| Crystal | Symmetry | System | Functional | Result |
|---|---|---|---|---|
| monoclinic C₈H₆Te₂ | P2₁/c, #14 | P = 1 GPa | HSE06+D3 | largest H–ligand distance in the first coordination shell 1.087 Å; (V − V0)/V0 -8.861 % |
| orthorhombic C₆H₉FO₄ | P2₁2₁2₁, #19 | P = 6 GPa | r²SCAN+D3(BJ) | largest H–ligand distance in the first coordination shell 1.092 Å; (V − V0)/V0 -18.80 % |
| monoclinic C₁₈H₈N₄O₂ | P2₁/c, #14 | P = 2 GPa | r²SCAN+D3(BJ) | largest H–ligand distance in the first coordination shell 1.082 Å; (V − V0)/V0 -8.940 % |
| triclinic C₈H₆N₂O₂Te₄ | P1̄, #2 | P = 2 GPa | r²SCAN+D3(BJ) | largest H–ligand distance in the first coordination shell 1.091 Å; (V − V0)/V0 -12.42 % |
| naphthalene (C₁₀H₈) | - | P = 1 GPa | HSE06+D3 | largest H–ligand distance in the first coordination shell 1.084 Å; (V − V0)/V0 -7.278 % |
| C4H20B4Cl2N2O6 | P-1 | +2.4% uniaxial strain along [010] | HSE06+D3 | largest H–ligand distance in the first coordination shell 1.088 Å |
| triclinic C₄₈H₂₀Cl₄ | P1̄, #2 | - | rVV10 | largest H–ligand distance in the first coordination shell 1.091 Å |
| triclinic C₁₀H₁₂N₂O₈S₂ | P1̄, #2 | P = 0.5 GPa | r²SCAN+D3(BJ) | largest H–ligand distance in the first coordination shell 1.080 Å; (V − V0)/V0 -2.672 % |